Simulation summary

- gaseous PBr⁻, doublet, anion of: phosphorus monobromide: ωB97X-D3(BJ) P partial atomic charge (Hirshfeld) -0.64 e, Br partial atomic charge (Hirshfeld) -0.36 e, unpaired spin population on phosphorus from Hirshfeld analysis 0.91, unpaired spin population on bromine from Hirshfeld analysis 0.09